Task: estimate the DFT (r2SCAN) result for TiNi3SiGe (space group P-6m2) (at 4 GPa).
Answer: relative volume change -2.216 %

Q: What does r²SCAN+D3(BJ) give for C₆H₁₃ClN₂ (space group Cmc2₁, no. 36) (pressure: 1 GPa)?
A: The relative volume change is -6.267 %.

Task: estimate the r²SCAN+D3(BJ) result for C22H19NOSe (space group P1) (at 1 GPa) (remark: doubtful: two programs disagree under rVV10).
Answer: relative volume change -6.781 %

Task: estimate the DFT (PBEsol) result for MoCo₂Pt (space group I4/mmm, no. 139) (pressure: 2.5 GPa).
Answer: relative volume change -0.935 %

Q: What does hybrid DFT (HSE06) give for Al₂GeS (space group I-42d, no. 122) (pressure: 4 GPa)?
A: The relative volume change is -5.086 %.

Task: estimate the DFT (r2SCAN) result for Mg₂LaTaO₆ (space group R-3, no. 148) (pressure: 2.5 GPa).
Answer: relative volume change -1.486 %

Q: What does DFT (r2SCAN) give for Ba₂CuO₂F₂ (space group I4/mmm, no. 139) (pressure: 8 GPa)?
A: The relative volume change is -7.303 %.

Task: estimate the DFT (PBEsol) result for Ni2MnGa (space group I4/mmm) (at 10 GPa).
Answer: relative volume change -4.748 %

Task: estimate the DFT (r2SCAN) result for In₃GaP₄ (space group R-3m, no. 166) (pressure: 1.5 GPa).
Answer: relative volume change -1.641 %

Task: estimate the DFT (r2SCAN) result for ZrTiGe (space group P-62m, no. 189) (pressure: 10 GPa).
Answer: relative volume change -6.700 %

Task: estimate the DFT (r2SCAN) result for Y2Ga2Ge2N (space group I4/mmm) (at 7.5 GPa).
Answer: relative volume change -7.252 %

Task: estimate the r²SCAN+rVV10 result for Hf₄ZrSe₈Te₂ (space group P3m1, no. 156) (pressure: 8 GPa).
Answer: relative volume change -14.30 %

Q: What does DFT (r2SCAN) give for PtNi₂Ga (space group I-4m2, no. 119) (pressure: 2.5 GPa)?
A: The relative volume change is -1.129 %.

Q: What does DFT (r2SCAN) give for TiPd2 (space group I4/mmm) (at 20 GPa)?
A: The relative volume change is -8.648 %.

Task: estimate the HSE06+D3 result for alpha-KrF₂ (pressure: 1 GPa).
Answer: relative volume change -8.267 %

Q: What does DFT (r2SCAN) give for HfTaGe (space group P4/nmm, no. 129) (pressure: 5 GPa)?
A: The relative volume change is -2.712 %.

Task: estimate the DFT (r2SCAN) result for Sr₂Pt₄SnGeSi₂ (space group P-4m2, no. 115) (pressure: 8 GPa).
Answer: relative volume change -5.751 %

Task: estimate the hybrid DFT (HSE06) result for K₃Ag₃SbAs (space group R3m, no. 160) (pressure: 4.5 GPa).
Answer: relative volume change -13.67 %

Task: estimate the DFT (r2SCAN) result for Cd₄SSe₂Te (space group P4/mmm, no. 123) (pressure: 4.5 GPa).
Answer: relative volume change -5.770 %

Q: What does DFT (r2SCAN) give for Ti4RuFe3 (space group I4/mmm) (at 6 GPa)?
A: The relative volume change is -2.672 %.

Task: estimate the DFT (r2SCAN) result for NiAs-type BeTe (pressure: 10 GPa).
Answer: relative volume change -10.86 %

Task: estimate the r²SCAN+D3(BJ) result for As₈Te₃ (space group R-3m, no. 166) (pressure: 0.5 GPa).
Answer: relative volume change -1.366 %

Task: estimate the DFT (PBEsol) result for Pb₄Sn₂Se₅Te (space group P3m1, no. 156) (pressure: 2 GPa).
Answer: relative volume change -3.527 %

Task: estimate the DFT (r2SCAN) result for Hf₅TaVC₃ (space group P3m1, no. 156) (pressure: 4.5 GPa).
Answer: relative volume change -3.038 %